In-Ga-Zn oxide (amorphous, 2:3:1 metal atomic ratio), Ga atom (bonded to 4 O; 3.93 Å from the defect) at an O vacancy holding one H (charge -1; as H on metal; the missing O was bonded to 2 In and 2 Ga; nearest metals In at 1.6 Å, In at 2.1 Å, Ga at 2.2 Å, Ga at 2.3 Å and Zn at 3.4 Å)
functional: HSE06 on r²SCAN geometries
remark: such values missed their lab check; a learned potential made the glass; metals trap two of the electrons, and in HSE06 such forms are almost never as stable as charge +1
quadrupole interaction constant C_Q of the ⁷¹Ga nucleus: 21.8 MHz

amorphous GaZnO_x (Ga/Zn = 2/1), Ga atom (bonded to 4 O; 4.00 Å from the defect) at interstitial H (charge -1; as H on metal; nearest metals Zn at 1.6 Å, Ga at 1.9 Å, Ga at 2.9 Å, Ga at 2.9 Å and Ga at 3.0 Å)
functional: HSE06 on r²SCAN geometries
remark: such values missed their lab check; a learned potential made the glass; usually not the lowest form at this charge
quadrupole interaction constant C_Q of the ⁷¹Ga nucleus: 21.2 MHz